Simulation summary

PBEsol on HSE06 geometries predicts that a V_C-B_Si pair in 4H-silicon carbide (4H polytype, charge 0, spin 1/2, on the hexagonal site of C and the quasi-cubic site of Si, about Cs symmetry, nucleus: Si with 3 C at 1.88 to 1.93 Å, 3.11 Å from the atom with the most spin, mean of 2 alike) has a net spin on the atom (in its Voronoi cell) of 0.091 electrons. ωB97M-V//ωB97X-D3(BJ) gives the gas-phase oxygen transfer CoCp(CO) + N2O → CoOCp(CO) + N2 a Eckart tunneling factor at the highest transition state (100 °C) of 1.1, a Eckart tunneling factor at the highest transition state (200 °C) of 1, a Eckart tunneling factor at the highest transition state (300 °C) of 1 and a Eckart tunneling factor at the highest transition state (400 °C) of 1. LAK on r²SCAN geometries predicts that an In atom (bonded to 5 O at 2.06 to 2.35 Å) in amorphous In-Ga-Zn-O (In:Ga:Zn = 5:1:3) (non-defective cell, melt-quench realization 4) (remark: such values missed their lab check, which had only other elements; a learned potential made the glass) has a quadrupole coupling C_Q of ¹¹⁵In of 158 MHz. transition-state theory on HSE06-D3(BJ)//r²SCAN+rVV10 gives the etch step (*Si)3SiF + H2O(g) → (*Si)2SiF(OH) + *SiH (H2O breaking the Si-Si back bond) on mono-H-terminated Si(111), one H per top-layer Si (cell area 1.15 nm²) (remark: r2SCAN+rVV10 missed its lab check on barriers) a log10 of the rate of crossing the barrier in s⁻¹ (from the gas at 1 Torr, per free site, 25 °C) of -23.4, a log10 of the rate of crossing the barrier in s⁻¹ (from the gas at 1 Torr, per free site, 250 °C) of -12.4, a log10 of the rate of crossing the barrier in s⁻¹ (from the gas at 1 Torr, per free site, 600 °C) of -6.4, a log10 of the rate constant of crossing the barrier in s⁻¹ (from the adsorbed state, 25 °C) of -17.2 and a log10 of the rate constant of crossing the barrier in s⁻¹ (from the adsorbed state, 250 °C) of -5.3. HSE06 ΔSCF on r²SCAN+rVV10 geometries gives an F atom (bonded to S, and to Al of the surface) of intact adsorbed SF6 on bare α-Al2O3(0001) (coverage 0.73 per nm²) (remark: not checked against measurements; less sure, as electrons probably drifted into a level that the hole pulls down) a core-level F 1s binding-energy shift (relative to F bonded to S in gaseous SF6) of -0.41 eV. r²SCAN on r²SCAN+rVV10 geometries predicts that a Si atom (bonded to H and 3 N) of intact adsorbed SiH(NMe2)3 on uncovered (111) face of copper (adsorbate coverage of 1.14 per nm²) has a Bader charge of Si (ground state) of 2.96 e, a Bader charge of Si (with the core hole, counting its charge) of 2.57 e and an adsorbate's gain of Bader electrons with the core hole (which overstates the charge transfer) of 0.48. harmonic transition-state theory on r²SCAN+rVV10//rev-vdW-DF2 gives the reaction RuF4* → RuF3* + F* on Al-terminated RuAl(100) precovered with 5.6 CH3 per nm² (A = 1.07 nm²) (remark: the same calculation in rev-vdW-DF2 missed its lab check on clean surfaces' barriers; the layer rearranges into a higher form than its reference, and a lower one may exist) a log10 of the forward rate constant in s⁻¹ (200 °C) of 5.4, a log10 of the forward rate constant in s⁻¹ (300 °C) of 6.8, a log10 of the forward rate constant in s⁻¹ (400 °C) of 7.8 and a log10 of the backward rate constant in s⁻¹ (300 °C, per site at unit coverages) of -3.7. transition-state theory on rev-vdW-DF2//r²SCAN+rVV10 predicts that the reaction [C6H17N2Si]* + Ru(EtCp)2 → EtCp* + [C6H17N2Si]Ru(EtCp)* (Ru(EtCp)2 = bis(ethylcyclopentadienyl)ruthenium) at a full inhibitor layer of bis(dimethylamino)dimethylsilane (bound by SiMe2(NMe2)2 → SiC6H17N2* + ½ H2; 1.9 per nm²) on clean (0001) facet of Ru (surface cell area 1.57 nm², p = 10 Pa) (remark: not checked against measurements; a structure isn't fully relaxed; from a constrained structure, not a true saddle; with estimated vibrations) has a log10 of the rate constant of the reaction from the adsorbed state in s⁻¹ (250 °C) of -30.0. rev-vdW-DF2 gives HiPr-amd adsorbed on Si-terminated CoSi2(111) (HiPr-amd: N,N'-diisopropylacetamidine) (remark: this method missed its lab check on binding energies) a harmonic free energy of adsorption at 10 Pa (200 °C) of -0.04 eV, a harmonic free energy of adsorption at 10 Pa (300 °C) of 0.27 eV and a harmonic free energy of adsorption at 10 Pa (400 °C) of 0.57 eV. ωB97M-V/SMD//B3LYP-D4 predicts that the cleavage of the Si–F bond in the Si(SiH3)3–F cluster model of halogen-etched silicon by OH⁻ in aqueous solution (6 added explicit waters, c(etchant) = 1 mol/L, along the associative path) (remark: this method missed its lab check; the change with temperature is unreliable; rough, as its top isn't a saddle) has a Gibbs energy barrier at 80 °C (largest rise from the reactants or any minimum reached first) of 30.2 kJ/mol and a log10 of the Eyring rate per bond in s⁻¹ (80 °C, 1 mol/L of etchant) of 8.4. r²SCAN gives diffusion of the interstitial H along the coincidence interface of Al3Sc(111) with O-terminated α-quartz SiO2(0001) (commensurate 3:4 interface supercell, rotated 30°, SiO2 strained 1.7%/1.7%) (remark: this method missed its lab check; an idealized interface; a lower structure may exist) a migration barrier (along [10-1]) of 1.05 eV, a migration barrier (along [-12-1]) of 1.05 eV, a migration barrier in the easiest direction minus the bulk's of 0.89 eV and a migration barrier in the easiest direction minus the bulk's, plus the segregation energy of -0.52 eV. HSE06 predicts that RhYSi in Pnma (relaxed using the r2SCAN functional, b the shortest axis and c the longest) has a ballistic conductance per area (across the (111) plane) of 0.340 ×10¹⁵ S/m².